First-principles data

* the reaction Ir(cyclo[C(CH2)CHCHCHCH])(chd)* → Ir(chd)* + cyclo[C(CH2)CHCHCHCH]* on Ir(211), chd: 1,3-cyclohexadiene: harmonic transition-state theory on optB88-vdW//rev-vdW-DF2 (remark: the same calculation in rev-vdW-DF2 missed its lab check on barriers; a pose with a barely broken bond is lower; an earlier saddle may be higher) log10 k_f(200 °C) in s⁻¹ 12.2, log10 k_f(300 °C) in s⁻¹ 12.4, log10 k_f(400 °C) in s⁻¹ 12.6
* gaseous SnCl2(OH), name: dichloro(hydroxo)tin: binary-encounter-Bethe (BEB) theory on Hartree-Fock orbitals with an ωB97M-V threshold (remark: not checked against measurements) total electron impact ionisation cross-section at 10 eV 0.0476 Å², total electron impact ionisation cross-section at 12 eV 0.238 Å², total electron impact ionisation cross-section at 15 eV 1.30 Å², total electron impact ionisation cross-section at 20 eV 3.96 Å², total electron impact ionisation cross-section at 30 eV 7.55 Å², total electron impact ionisation cross-section at 50 eV 10.5 Å²
* BCl3 on clean Ru(0001), coverage 0.99 per nm², intact: vdW-DF2 (remark: at best metastable, as a reacted form is lower in r2SCAN+rVV10) length of the shortest adsorbate-to-surface B-Ru bond 2.22 Å
* one W adatom on free-standing monolayer 1H-MoS2 with three vacant S columns around one ring, where it lands, in a periodic sheet of 75 atoms: r²SCAN+rVV10 top filled electronic level, measured from the vacuum level on the side where the atom sits -5.61 eV, LUMO level, with the atom-side vacuum level as zero -4.80 eV